Calculations on Mn3Ni2Pt3 [Immm] with r2SCAN meta-GGA yield an E_form of -0.50 eV/atom.

With r2SCAN meta-GGA, we obtain for YNbNi10 [Pmmm] an E_form of -0.15 eV/atom.

With r2SCAN meta-GGA, we obtain for FeCo3 [I4/mmm] an E_form of 0.00 eV/atom.

With r2SCAN meta-GGA, we obtain for Y2Fe3Ir [P63/mmc] an E_form of -0.28 eV/atom.

With r2SCAN meta-GGA, we obtain for LaNiCuGaSn [P4/nmm] an E_form of -0.52 eV/atom.

With r²SCAN+U, we obtain for RbMnP2O7 [P21/c] an E_form of -2.46 eV/atom.

With r2SCAN meta-GGA, we obtain for Ca2Rh2Sb [C2/c] an E_form of -0.77 eV/atom.

Calculations on FrAgH2 [Fd-3m] with r2SCAN meta-GGA yield an E_form of -0.08 eV/atom.

With r²SCAN+rVV10, we obtain for AgAt [F-43m] an E_form of -0.09 eV/atom.

With r2SCAN meta-GGA, we obtain for V6CrFe [C2/m] an E_form of 0.00 eV/atom.

With r2SCAN meta-GGA, we obtain for Ba3Pt3Sn [Cmcm] an E_form of -0.83 eV/atom.

With r2SCAN meta-GGA, we obtain for Mg2Ni2Zn [P4/mbm] an E_form of -0.14 eV/atom.